Computed values

Crystal & System & Method & Remark & Result \\
\hline
GeSe glass & one He atom, at one cell's bottleneck, in a ring of 11 Ge and 8 Se atoms, centred 2.29 Å from the nearest atom of the undisturbed glass, closest contact He to Ge 2.53 Å & transition-state theory on r2SCAN+rVV10 & not checked against measurements; a learned potential made the glass; uncertain by an order of magnitude or more; a real film may be far more permeable & log10 P at 25 °C for that cell (dilute-gas permeability P in mol/(m·s·Pa)) -26.3; log10 P at 200 °C for that cell (dilute-gas permeability P in mol/(m·s·Pa)) -21.5; log10 P at 400 °C for that cell (dilute-gas permeability P in mol/(m·s·Pa)) -19.1 \\
amorphous ternary oxide containing indium and gallium in a mole ratio of 1 to 2 & O atom (bonded to 1 In and 2 Ga; 3.03 Å from the defect) at interstitial H (charge -1; as H on metal; nearest metals Ga at 1.7 Å, In at 1.9 Å, Ga at 3.1 Å, Ga at 3.2 Å and In at 3.2 Å) & HSE06 on r2SCAN geometries & such values missed their lab check; a learned potential made the glass; usually not the lowest form at this charge; includes a lasting rearrangement of the glass & ¹⁷O NMR quadrupolar coupling parameter C_Q 4.66 MHz \\
4H-SiC & Be-on-C substitution, 4H polytype, charge +1, spin 3/2, on the quasi-cubic site of C, about C3v symmetry, nucleus: C with 4 Si at 1.87 to 1.89 Å, 3.17 Å from the atom with the most spin, mean of 3 alike & r2SCAN on HSE06 geometries & this charge is never the stable one; in a test radical the isotropic part was over 25% off the all-electron value & isotropic ¹³C hyperfine coupling constant 6.32 MHz; axial component b of the carbon-13 hyperfine tensor (A∥ = a + 2b) 2.01 MHz \\
bare C54-phase TiSi$_{2}$(001) & C atom (bonded to 2 H, and to 2 Si and Ti of the surface) of intact adsorbed CH2, adsorbed at an areal density of 0.64/nm² & r2SCAN ΔSCF on r2SCAN+rVV10 geometries & its lab check passed, but had no case like this; the thin slab distorts; the surface is metastable, as it has a lower form & C 1s core-level binding energy relative to E$_{F}$ (calibrated against one experimental peak) 284.38 eV \\